DFT results

## La2SnTe (R-3m), 119Sn Mössbauer spectrum
r2SCAN+rVV10 results
isomer shift (IS) at the Sn site relative to CaSnO3 or SnO2: 1.99 mm/s
quadrupole splitting (QS) at the Sn site: -0.06 mm/s
tin electric field gradient (Vzz): 0.67 ×10²¹ V/m²
asymmetry parameter η of the Sn EFG tensor: 0.00

## CuRh2YB (P4/mmm)
r2SCAN meta-GGA results
enthalpy of formation: -0.6 eV atom⁻¹